Calculated properties

* F⁻ formation from gaseous CFI2 by electron-induced ion-pair dissociation, leaving CI2⁺: r2SCAN-D4//ωB97X-D3(BJ) (remark: not checked against measurements) thermochemical reaction threshold ΔE(0 K) 9.13 eV
* the gas-phase dissociative ionization e⁻ + Sn(tBu)(NMe2)3 → Sn(NMe2)3 + tBu⁺ + 2 e⁻: PBE0-D3(BJ)//ωB97X-D3(BJ) (remark: not checked against measurements) thermochemical reaction threshold ΔE(0 K) 8.75 eV